First-principles data

PBEsol gives Na4Zn4AsPSb2 (space group I4mm) an energy of mixing from Na2Zn2AsSb and Na2Zn2PSb in the P4mm structure of -0.145 meV/atom.